Simulation summary

Crystal, System, Functional, Remark, Energy relative to the wurtzite phase [meV per formula unit]
rock-salt ZnO doped with 25 at.% Mg (cation basis), "σ = 0, single SQS configuration, Zn₃₆Mg₁₂O₄₈", HSE06 on r2SCAN+rVV10 geometries, the same calculation in r2SCAN+rVV10 missed its lab check, 150.1